With r²SCAN + SOC, we obtain for Cs6H3Br2Cl (#12) a valence-band spin splitting of 0.00 meV, a spin-splitting coefficient α_VB of 0.00 eV Å, a magnitude of the conduction-band spin splitting of 0.00 meV and a coefficient α of the linear-in-k spin splitting in the conduction band of 0.00 eV Å.
With r²SCAN, we obtain for Y2Sc3Cu2 (#12) an occupation n_4d per Y atom of 2.3, a band center ε_4d − E_F of occupied Y states of -1.19 eV, an occupation n_3d per Sc atom of 1.8, a band center ε_3d − E_F of occupied Sc states of -1.22 eV, an occupation n_3d per Cu atom of 9.7 and a band center ε_3d − E_F of occupied Cu states of -3.42 eV.
With r²SCAN+rVV10, we obtain for CsAgTiCl6 (#149) an n-type DOS effective mass of 6.9 m_e, an effective density of states in the conduction band at 300 K of 4.6e+20 per cm³, an energy difference between the first and second conduction bands of 0.08 eV, a hole eff. mass of 13 m_e, a valence-band density-of-states effective mass of 17 m_e and a hole effective density of states (Nv) at 300 K of 1.7e+21 per cm³.
With r²SCAN, we obtain for In2Sn5 (#71) a resistivity × MFP, worst axis of 14.5 ×10⁻¹⁶ Ω m².
Calculations on FeCoSn2 (#10) with r²SCAN yield a formation enthalpy of 0.07 eV atom⁻¹.
Calculations on LaSb2 (Cmce) with r²SCAN+rVV10 yield a volume-normalized absorption cross section of a small nanosphere in water (400–700 nm) of 15 μm²/μm³ and a volume-normalized absorption cross section of a small nanosphere in water (700–1350 nm) of 6.8 μm²/μm³.
With r²SCAN, we obtain for LaYPd2 (#38) a La–Pd nearest-neighbor distance of 2.95 Å, a nearest-neighbour Pd–Pd distance of 2.97 Å and an Y–Pd nearest-neighbor distance of 3.03 Å.
With r²SCAN+U, we obtain for CrNbO4 (#109) an electron band mass of 2.70 m_e.
With r²SCAN+rVV10, we obtain for C16H16NO2Ru (#2) a magnitude of the Ru quadrupole coupling constant of 121 MHz and a highest-frequency Ru NQR line of 33.3 MHz.
With r²SCAN, we obtain for Sn-119 Moessbauer spectrometry of La5Sn2C2 (#55) a Sn isomer shift δ (vs. CaSnO3 or SnO2) of 1.92 mm/s, a Sn quadrupole splitting of 0.71 mm/s, a tin electric field gradient (V_zz) of -8.11 ×10²¹ V/m² and a tin electric field gradient (EFG) asymmetry parameter of 0.62.
Calculations on CoFe3Cr2(PO4)6 (R3) with HSE yield a theoretical E_gap of 3.00 eV.
Calculations on Pd6SbAs2 (#12) with r²SCAN yield a resistivity × MFP, worst axis of 20.3 ×10⁻¹⁶ Ω m².
With r²SCAN, we obtain for CaMg2Pt (Pnma) a Mg–Pt nearest-neighbor distance of 2.75 Å and a Ca–Pt nearest-neighbor distance of 2.95 Å.
Calculations on Sb3AsS6 (P21/m) with r²SCAN+rVV10 yield an arsenic electric field gradient (V_zz) of -12.5 ×10²¹ V/m², an arsenic electric field gradient (EFG) asymmetry parameter of 0.09, a magnitude of the As quadrupole coupling constant of 94.3 MHz and a highest-frequency As NQR line of 47.2 MHz.
Calculations on RbAgPu2Cl8 (#10) with HSE yield a theoretical E_gap of 3.42 eV.
Calculations on the 193Ir Mössbauer spectrum of La2TaIr3Si4 (P-4m2) with r²SCAN yield a ⟨δ⟩ relative to Ir metal of 0.85 mm/s.
Calculations on PtGe2 (#58) with r²SCAN yield an electronic density of states N(E_F) with SO coupling of 0.32 per eV per atom.
Calculations on NiPt2S4 (Fd-3m) with r²SCAN yield a rate of change of the band gap with pressure of 15.5 meV/GPa, a theoretical change in band gap per unit volumetric strain of -2.07 eV, a theoretical change in the smallest direct energy gap per unit volumetric strain of -2.42 eV and a hydrostatic bulk modulus of 133 GPa.
Calculations on Ba3Al2Ge4 (C2/m) with r²SCAN yield a R(450 nm) of 40 %, a R(550 nm) of 43 %, a R(633 nm) of 45 % and a R(650 nm) of 45 %.
With r²SCAN+rVV10, we obtain for Na3Sr2YbBiAs2 (#38) a mean Bader basin volume V_Bader of Na of 9.7 Å^3, a mean Bader basin volume V_Bader of Sr of 22.1 Å^3, a mean Bader basin volume V_Bader of Yb of 21.6 Å^3, a mean Bader basin volume V_Bader of Bi of 58.8 Å^3 and a mean Bader basin volume V_Bader of As of 46.3 Å^3.
With r²SCAN+rVV10, we obtain for K2Tl12O7 (P-3) a Tl–O nearest-neighbor distance of 2.44 Å and a K–O nearest-neighbor distance of 2.69 Å.
Calculations on HfZrZn4 (#216) with r²SCAN yield a nearest-neighbour Zn–Zn distance of 2.59 Å, a Hf–Zn nearest-neighbor distance of 3.03 Å and a Zr–Zn nearest-neighbor distance of 3.03 Å.
Calculations on Y4SnTe2Se (#10) with r²SCAN+rVV10 yield a single-crystal elastic constant C46 of 22.6 GPa.
With r²SCAN, we obtain for YNi2P2 (#129) a volume-normalized absorption cross section of a small nanosphere in water (400–700 nm) of 16 μm²/μm³ and a volume-normalized absorption cross section of a small nanosphere in water (700–1350 nm) of 6.7 μm²/μm³.